DFT results

rev-vdW-DF2 run on reaction Ti(CH3CH(CH3)O)3(NH3)* → Ti(CH3CH(CH3)O)2(NH3)* + CH3CH(CH3)O* on N/Ti-terminated TiN(100) finished: TS Ti···O distance (bond cleavage) = 3.44 Å, modulus of the imaginary harmonic frequency of the transition structure on a rigid slab = 64 cm-1, transition-state net Bader charge of the adsorbate = -0.65 e, zero-point vibrational energy correction to the forward reaction barrier = -0.04 eV